DFT results

tetragonal BeCd2MgSe4 [P-42m] by GGA-PBEsol => static dielectric constant 10
zinc-blende AlP [F-43m], +3.6% uniaxial strain along [111] by GGA-PBEsol => static dielectric constant 11; vs observed: unstrained AlP (zincblende, F-43m): static permittivity = 9.8
ZrMo2O8 [Pmn21], -1% uniaxial strain along [001] by GGA-PBEsol => static dielectric constant 12
NaAuHPS4 [P1] by r2SCAN meta-GGA => static dielectric constant 8
trigonal H6Mg2Sr [P-31m] by GGA-PBEsol => static dielectric constant 23
rhombohedral B2BaGeO6 [R-3], under uniaxial strain of -1.5% in the [0001] direction by r2SCAN+D3(BJ) => static dielectric constant 10
monoclinic CsLiRbSb [P21/m] by r2SCAN meta-GGA => static dielectric constant 11
monoclinic F8MgY2 [C2/m], under uniaxial strain of -1.5% in the [010] direction by r2SCAN+D3(BJ)-ATM => static dielectric constant 8
SrLuAgS3 [Cmcm] by GGA-PBEsol => static dielectric constant 19
Sr4TeSe3 [R-3m] by GGA-PBEsol => static dielectric constant 12
Li2NaNbSe4 [I-42m] by GGA-PBEsol (remark: doubtful) => static dielectric constant 12
K4ZnSb2 [R-3m] by GGA-PBEsol (remark: doubtful) => static dielectric constant 9
tetragonal AlLaLi2O4 [I-42m], under biaxial strain of +2.4% in the (110) plane, other dimensions fixed by r2SCAN+D3(BJ) => static dielectric constant 15
rhombohedral LiO6Sc2Ta [R3] by r2SCAN+D3(BJ) => static dielectric constant 18
orthorhombic CdSeTe3Zn3 [Pmm2] by r2SCAN meta-GGA => static dielectric constant 11
tetragonal Ba2In2O5 (barium indate) [I-42m] by r2SCAN meta-GGA => static dielectric constant 16
triclinic AsCuO4Pb [P-1], (001)-plane biaxial strain: -1.5% by GGA-PBEsol => static dielectric constant 13
trigonal MgO6SeSn [P312] by DFT-LDA => static dielectric constant 11
tetragonal MgAl2S4 (magnesium thioaluminate) [P-42m] by r2SCAN meta-GGA => static dielectric constant 7
orthorhombic Ba2O5RbTa [Immm], (010)-plane biaxial strain: -0.8% by GGA-PBEsol (remark: doubtful: two programs disagree under PBEsol) => static dielectric constant 26
tetragonal Ga2SrTe4 [I422] by r2SCAN meta-GGA (remark: doubtful) => static dielectric constant 13
NaMgBO3 [P-1] by GGA-PBEsol => static dielectric constant 7
orthorhombic As2BaMgSr [Cmc21] by GGA-PBEsol (remark: doubtful) => static dielectric constant 17
Ba4SrO5 [I4/m] by GGA-PBEsol (remark: doubtful: two programs disagree under PBEsol) => static dielectric constant 90